Computed values

1. IrRu (R-3m), +3.6% shear strain between [0001] and [1-100]: CHGNet 0.3.0 (machine-learned potential) E_strain 3.496 meV atom⁻¹, shear component of the stress tensor 2.122 GPa
2. cubic TiSrO3, +2% biaxial strain in the (001) plane: DFT-PBEsol (remark: doubtful) E_strain 10.33 meV atom⁻¹
3. C (R-3m), -1.6% biaxial strain in the (0001) plane: DFT (LDA) E_strain 18.55 meV atom⁻¹, mean in-plane normal stress in the tension-positive convention -21.83 GPa
4. Al4PAs3 (Pmm2), +2% biaxial strain in the (001) plane: LAK E_strain 7.192 meV atom⁻¹, mean in-plane normal stress in the tension-positive convention 2.469 GPa
5. In3Ru (P42/mnm), +3% uniaxial strain along [110]: DFT-PBE E_strain 7.343 meV atom⁻¹, applied uniaxial stress (σ > 0 for tension) 3.354 GPa
6. AlGaIn2Sb4 (Pmm2), -3% uniaxial strain along [010]: DFT-PBEsol E_strain 6.149 meV atom⁻¹, applied uniaxial stress (σ > 0 for tension) -2.057 GPa
7. HfLi8O6 (R-3), -0.8% biaxial strain in the (0001) plane: MACE-MPA-0 (machine-learned potential) E_strain 0.786 meV atom⁻¹, mean in-plane normal stress in the tension-positive convention -1.750 GPa
8. Mo2SeTe3 (P3m1), +2% uniaxial strain along [11-20], other dimensions held: PBE+D3(BJ) E_strain 3.900 meV atom⁻¹, applied uniaxial stress (σ > 0 for tension) 2.657 GPa